DFT results

SrN in No. 12, (001) surface plane, 6.6 Å thin film by HISS (remark: doubtful) → calculated energy gap 0.26 eV
TaPt in P4/nmm, Co substituting for Pt, 1 in 16 by DFT (r2SCAN) → unit cell dimension a 3.332 Å, lattice parameter c 5.966 Å, average of the 14 shortest interatomic distances from the doping site 2.927 Å, ΔV_atom/V_atom -0.852 %
U2PN2 in No. 164, arsenic on the phosphorus site (As_{P}), 1 of 6 replaced by DFT (r2SCAN) (remark: doubtful: it includes the strain energy of another functional's geometry) → energy of substitution 0.24 eV
WRh3 in No. 194, zinc on the rhodium site (Zn_{Rh}), 1 of 18 replaced by DFT (r2SCAN) → unit cell dimension a 5.474 Å, lattice parameter c 4.357 Å, average of the 12 shortest interatomic distances from the doping site 2.715 Å, ΔV_atom/V_atom 0.066 %
Al4CO4 in Cmc21, Ag substituting for Al (site 1 of 3), 1 in 24 by GW (G0W0@HSE06) → calculated ε(lowest unoccupied) − ε(highest occupied) 2.877 eV
SnGeTe2 in Fdd2 by DFT (r2SCAN) → unit cell dimension a 8.662 Å, lattice parameter b 12.38 Å, lattice parameter c 9.158 Å, volumetric mass density 6.040 g/cc, nearest-neighbor distance averaged over all atoms 2.852 Å, smallest interatomic separation 2.793 Å
Bi2MoO6 in C2/m by SG4 (remark: doubtful) → hole effective mass mh* harmonically averaged over directions 2.123 m_e
FeRh2Al8, thin (001)-oriented layer, thickness ≈ 11 Å, indices referred to the ordered cell by hybrid DFT (HSE06) (remark: not the ground state) → density of states within about 0.2 eV of the Fermi energy 0.209 states/eV per atom, max. atomic spin moment ms 2.268 Bohr magnetons
antiperovskite Mn4N in Pm-3m, In substituting for Mn (12-fold site), 1 in 32 by hybrid DFT (HSE06) → density of states within about 0.4 eV of the Fermi energy 0.448 states/eV per atom, spin polarisation of the electronic states near the Fermi level -76.51 %, net spin magnetisation per cell 118.5 Bohr magnetons, max. atomic spin moment ms 4.243 Bohr magnetons
LiLuTe2 in P-3m1 by DFT (r2SCAN) → heat of formation -1.47 eV per atom
D03 Fe3Ga by HISS (remark: doubtful: the average over energy may be far from the value at the Fermi level itself, and can even change the other way) → density of states within about 0.4 eV of the Fermi energy 0.351 states/eV per atom, spin polarisation of the electronic states near the Fermi level -42.39 %
SnPt3S8 in No. 10, two-dimensional (2D) nanosheet, 3 layers thick by rVV10 → calculated energy gap 0.95 eV
In5Te6 in C2/m, neutral Te vacancy (site 1 of 2), 33-atom cell by r2SCAN+SOC → density of states within about 0.4 eV of the Fermi energy 0.332 states/eV per atom
YAuIn in No. 157, neutral gold-site vacancy (V_{Au}) (next to 6 In and 3 Y), 27 atoms per supercell, pure elements as reference by DFT (PBEsol) → E_f 1.61 eV
ScAuAl in No. 190, neutral aluminum-site vacancy (V_{Al}), 36 atoms per supercell, pure elements as reference by DFT (PBEsol) (remark: doubtful) → E_f 2.20 eV
TiGeTe4 in No. 36, two-dimensional (2D) nanosheet, 1 layer thick by r2SCAN+D3(BJ) → nearest-neighbor distance averaged over all atoms 2.689 Å, thickness d from the bottommost to the topmost atom 7.155 Å, unit cell dimension a 3.901 Å, lattice parameter b 10.79 Å
GdNi3PdIn in No. 160 by DFT (PBEsol) → heat of formation -0.46 eV per atom
SrIrIn4 in No. 51 by vdW-DF2 → volume 27.6 Å³/atom
ThAsS in No. 129, (100) surface plane, 6.0 Å thin film by MACE-MPA-0 (machine-learned potential) → E_surf 1.01 J/m2
InAl4As4Sb in No. 160, neutral indium self-interstitial (In_{i}), 40-atom supercell by DFT (PBEsol) → calculated ε(lowest unoccupied) − ε(highest occupied) 0.000 eV
SnS2 in No. 227, tellurium on the sulfur site (Te_{S}), 1 of 32 replaced by DFT (r2SCAN) → energy of substitution 0.86 eV
IrSb in P63/mmc, (11-20) surface, 6.0 Å film by hybrid DFT (HSE06) → calculated energy gap 0.00 eV
Re2S3Se in P-1 by TASK → average electron effective mass 0.59 m_e
ferroelectric LiNbO3, germanium on the lithium site (Ge_{Li}), 1 of 8 replaced by hybrid DFT (HSE06) → calculated max. energy gap near EF 2.418 eV, calculated ε(lowest unoccupied) − ε(highest occupied) 0.000 eV [experiment: undoped LiNbO3 (trigonal, R3c): band gap = 4.0 eV]
GaAlTe3 in No. 9 by hybrid DFT (HSE06) → calculated smallest valence-to-conduction band gap at the same k-point 1.830 eV
Ti3MoAl2 in No. 164, neutral aluminum-site vacancy (V_{Al}), 54 atoms per supercell, pure elements as reference by BEEF-vdW (remark: doubtful: it includes the strain energy of another functional's geometry) → E_f 2.62 eV
CsK5H4F2 in No. 12 by hybrid DFT (HSE06) → polycrystalline shear modulus in the Voigt-Reuss-Hill approximation 11.77 GPa, isotropic Young's modulus in the Voigt–Reuss–Hill (VRH) scheme 28.85 GPa, enthalpy of mixing ΔH_mix from the Immm end members K3H2F and Cs3H2F 16.11 meV per atom, ν_VRH 0.226, polycrystalline longitudinal elastic wave velocity vl 3.851 km s⁻¹, transverse wave speed cT in a polycrystalline solid 2.291 km s⁻¹
Y3C in No. 71, (010) surface plane, 5.0 Å thin film by DFT (r2SCAN) → nearest-neighbor distance averaged over all atoms 2.352 Å, film thickness (nucleus to nucleus) 2.502 Å, smallest interatomic separation 2.250 Å
MnIn2SnO6 in R-3, neutral F interstitial, 30-atom cell by vdW-DF2 (remark: not the ground state) → density of states within about 0.4 eV of the Fermi energy 0.115 states/eV per atom, spin polarisation of the electronic states near the Fermi level 95.77 %, net spin magnetisation per cell 13.95 Bohr magnetons, max. atomic spin moment ms 4.529 Bohr magnetons
zircon-type ScVO4, tantalum on the scandium site (Ta_{Sc}), 1 of 6 replaced by DFT (PBEsol) (remark: doubtful) → energy of substitution 3.19 eV
Ag2SnTe3 in No. 36, (100) surface plane, 13.5 Å thin film by HISS → electron affinity 4.14 eV
IrCoNi2Al4 in I4mm, (100) surface, 10.0 Å film by DFT (PBEsol) → density of states within about 0.2 eV of the Fermi energy 0.507 states/eV per atom